[PBEsol] MgSc2Ga2(100) slab [P4/mbm, #127], 7.2 Å film (remark: doubtful): DOS within ~0.2 eV of EF = 0.986 states/eV per atom
[revPBE] GaAlO3 [R3c, #161], Pb atom occupying a Ga lattice site, 1 in 8: net spin magnetic moment per cell = 0.926 μB, highest spin moment of any atom = 0.216 μB
[AM05] Ge3Si3N8 [P-6], In substituting for Ge, 1 in 6 (remark: doubtful: the moment doesn't fit the electron count, so bands are partly filled on this k-mesh): net spin magnetic moment per cell = 0.795 μB, highest spin moment of any atom = 0.183 μB
[PBE] CoNiF4(010) slab [Cmmm, #65], 6.7 Å film: net magnetic moment μ = 0.83 μB per atom
[PBEsol] Li2SnN2(10-11) slab [P-3m1, #164], 5.1 Å film: CBM depth below vacuum = 2.75 eV
[PBE+D3] ordered Cd0.5Hg0.5Se0.5Te0.5(11-20) slab [R3m, #160], 6.7 Å film: CBM depth below vacuum = 3.99 eV
[LDA] BiSbSeTe2 [R3m, #160], two-dimensional structure, 1 layer: ΔHf = -0.12 eV per atom
[LDA (VWN)] O1-NiO2 [P-3m1, #164], under -0.5% of biaxial strain in the (0001) plane: theoretical width of the largest electronic gap close to EF = 0.705 eV, theoretical HOMO-LUMO gap = 0.705 eV
[PBE+D3(BJ)] HfSSe [P2_1/m, #11]: average layer-to-layer distance = 5.971 Å
[PBEsol] ordered Ga0.5Al0.5As0.5P0.5 [Pm, #6]: ΔHf = -0.42 eV per atom
[r²SCAN] Au3In [Pmmn, #59], Cd atom occupying an In lattice site, 25% Cd: lattice parameter along the a axis = 4.778 Å, unit-cell parameter b = 5.820 Å, unit-cell parameter c = 5.274 Å, avg. dopant–NN distance (12 neighbors) = 2.956 Å, volume change per atom = -0.544 %
[PBE] YAlGaN3 [Cc, #9] (remark: doubtful: it includes the strain energy of another functional's geometry): mixing enthalpy with respect to Cmc21 YAl2N3 and Cmc21 YGa2N3 = 0.312 meV atom⁻¹
[PBE] Ga2AuBi3 [P6/mmm, #191] (remark: doubtful: it includes the strain energy of another functional's geometry): ΔHf = 0.07 eV per atom
[MACE-MPA-0+D3(BJ) (machine-learned potential)] SnGe2O6 [C2], neutral O vacancy (site 3 of 3), 36-atom cell, from the pure elements: E_f = 3.68 eV
[PBE] ZrCuSi2 [P4/nmm], In substituting for Si (8-fold site), 1 in 16 (remark: doubtful: it includes the strain energy of another functional's geometry): substitution energy E_sub = 1.16 eV
[PBE+U] MnS [R-3m, #166], neutral Mn-site vacancy, 28-atom cell (remark: doubtful: the moment doesn't fit the electron count, so bands are partly filled on this k-mesh): net spin magnetic moment per cell = 3.325 μB, highest spin moment of any atom = 4.398 μB